Simulation summary

| Crystal | Case | Theory | Remark | Result |
|---|---|---|---|---|
| gas-phase reaction Ge(Me-amd)2 → Ge(Me-amd) + Me-amd | Me-amd: N,N'-dimethylacetamidinato | a collision-limit estimate on PBE0-D3(BJ) | not checked against measurements | common logarithm of an upper bound on the high-pressure-limit rate constant in s⁻¹ at 400 °C -1.6 |
| the gas-phase reaction NbCl5(NH3) → NbCl5 + NH3 | - | a collision-limit estimate on r2SCAN-D4//PBE0-D3(BJ) | not checked against measurements | common logarithm of an upper bound on the high-pressure-limit rate constant in s⁻¹ at 200 °C 5.6; common logarithm of an upper bound on the high-pressure-limit rate constant in s⁻¹ at 300 °C 7.5; common logarithm of an upper bound on the high-pressure-limit rate constant in s⁻¹ at 400 °C 8.9 |